Q: What does B3LYP-D4/C-PCM with no outer waters give for aqueous [ZnCl(OH)(H2O)2] (distorted tetrahedral, singlet)?
A: The Zn–Cl bond length is 2.245 angstrom, the d(Zn–OH) is 1.897 angstrom, the shortest Zn–OH2 bond length is 2.096 angstrom and the longest Zn–O(H2O) bond is 2.106 angstrom.